First-principles data

Ge2SbInTe5 (P3m1) | optB86b-vdW (remark: doubtful: it includes the strain energy of another functional's geometry) | ΔE_f: -0.15 eV/atom